First-principles data

With DFT-LDA, we obtain for a neutral missing La atom in Cu2LaO4 (space group I41/a) (28-atom host supercell, chemical potentials taken from the elemental phases) (remark: doubtful: it includes the strain energy of another functional's geometry) a ΔE_f of 10.87 eV.
Calculations on a neutral missing Ta atom (site 3 of 4) in NbTa4TiC6 (space group P3m1) (48-atom host supercell, chemical potentials taken from the elemental phases) with DFT (PBEsol) yield a ΔE_f of 4.43 eV.
Calculations on a neutral Na-on-Ag antisite in AgNaF2 (space group P63/mmc) (32-atom host supercell, chemical potentials taken from the elemental phases) with TM (remark: doubtful: it includes the strain energy of another functional's geometry) yield a ΔE_f of -3.25 eV.
With DFT (r2SCAN), we obtain for a neutral missing P atom in Ga2PBi (space group I-42d) (32-atom host supercell, chemical potentials taken from the elemental phases) a ΔE_f of 3.13 eV.
With optB88-vdW, we obtain for a neutral H interstitial in Hf2CrN3 (space group Immm) (30-atom cell, from the pure elements) (remark: doubtful: it includes the strain energy of another functional's geometry) a ΔE_f of 1.80 eV.
Calculations on a neutral Cu vacancy in ZrNi4Cu (space group F-43m) (24-atom cell, from the pure elements) with hybrid DFT (HSE06) (remark: doubtful: it includes the strain energy of another functional's geometry) yield a ΔE_f of 1.88 eV.
Calculations on a neutral Ir vacancy (site 3 of 3) in Ta3Ir5 (space group Cmmm) (32-atom cell, Ir-rich) with DFT (r2SCAN) yield a ΔE_f of 2.76 eV.
With hybrid DFT (HSE06), we obtain for a neutral Ca-on-Au antisite (site 1 of 3) in Ca6Au5Cu (space group Cmmm) (36-atom cell, from the pure elements) (remark: doubtful: it includes the strain energy of another functional's geometry) a ΔE_f of 2.20 eV.
Calculations on a neutral missing Zn atom in Zn2Ba2AsSbF2 (space group P4mm) (32-atom host supercell, chemical potentials taken from the elemental phases) with r2SCAN+rVV10 (remark: doubtful) yield a ΔE_f of 1.34 eV.
With r2SCAN+SOC, we obtain for a neutral missing In atom (site 5 of 5) in Sn3GaIn12 (space group P4/mmm) (32-atom host supercell, chemical potentials taken from the elemental phases) (remark: doubtful: it includes the strain energy of another functional's geometry) a ΔE_f of 0.06 eV.
With LAK, we obtain for a neutral Mg-on-Cd antisite in ZnCdMg2Te4 (space group Cm) (32-atom host supercell, chemical potentials taken from the elemental phases) (remark: doubtful: it includes the strain energy of another functional's geometry) a ΔE_f of -0.73 eV.
Calculations on a neutral missing S atom (site 4 of 4) in SnVW2S8 (space group Imm2) (24-atom host supercell, chemical potentials taken from the elemental phases) with vdW-DF-cx (remark: doubtful: it includes the strain energy of another functional's geometry) yield a ΔE_f of -0.33 eV.
Calculations on a neutral missing Y atom (next to 4 Cu, 3 Ga and 1 Zn) in GaZnCu2Y4 (space group R-3m) (32-atom host supercell, chemical potentials taken from the elemental phases) with DFT (PBEsol) (remark: doubtful) yield a ΔE_f of 2.25 eV.
Calculations on a neutral B interstitial in Rh4Mg8Ca (space group C2/m) (26-atom host supercell, chemical potentials taken from the elemental phases) with PET-OMat-S (machine-learned potential) yield a ΔE_f of 0.60 eV.
Calculations on a neutral Ga vacancy (site 2 of 2) in Ga3Al5As8 (space group Pmm2) (64-atom cell, from the pure elements) with vdW-DF2 (remark: doubtful: it includes the strain energy of another functional's geometry) yield a ΔE_f of 2.53 eV.
With DFT (PBEsol), we obtain for a neutral B interstitial in GaTi3N2 (space group P63/mmc) (48-atom host supercell, chemical potentials taken from the elemental phases) a ΔE_f of 1.39 eV.
With mBEEF, we obtain for a neutral Ga-on-Hf antisite (site 2 of 2) in GaCuHf4C2 (space group P-6m2) (32-atom host supercell, chemical potentials taken from the elemental phases) (remark: doubtful: it includes the strain energy of another functional's geometry) a ΔE_f of 2.08 eV.
Calculations on a neutral missing Pt atom (site 2 of 4) in GaPt9Hf2 (space group P4/mmm) (24-atom host supercell, chemical potentials taken from the elemental phases) with DFT (r2SCAN) yield a ΔE_f of 2.07 eV.
Calculations on a neutral missing Ti atom (next to 6 Si, 2 Ti and 4 W) in MoTiW2Si4 (space group Pmm2) (32-atom host supercell, chemical potentials taken from the elemental phases) with DFT (PBEsol) yield a ΔE_f of 2.28 eV.
With hybrid DFT (HSE06), we obtain for a neutral missing Nb atom (site 4 of 4) in InNb15 (space group Pm-3m) (32-site supercell, μ_In at the In-rich limit) (remark: doubtful: it includes the strain energy of another functional's geometry) a ΔE_f of 3.07 eV.
Calculations on a neutral missing Ti atom (site 3 of 3) in Ru7Nb2Ta2Ti3 (space group Pm) (28-atom host supercell, chemical potentials taken from the elemental phases) with DFT (PBEsol) yield a ΔE_f of 3.20 eV.
Calculations on a neutral Ni-on-Cu antisite (next to 12 Cu) in NiCu3 (space group P4/mmm) (32-atom cell, Ni-rich) with DFT (PBEsol) yield a ΔE_f of 0.12 eV.
Calculations on a neutral Al-on-Cu antisite in Al2CuTi3 (space group P2/m) (24-atom host supercell, chemical potentials taken from the elemental phases) with hybrid DFT (HSE06) (remark: doubtful: it includes the strain energy of another functional's geometry) yield a ΔE_f of -0.99 eV.
With hybrid DFT (HSE06), we obtain for a neutral Ca-on-Mg antisite (12-fold site) in Cu6Mg6Ca (space group P6/mmm) (39-atom host supercell, chemical potentials taken from the elemental phases) (remark: doubtful: it includes the strain energy of another functional's geometry) a ΔE_f of 1.57 eV.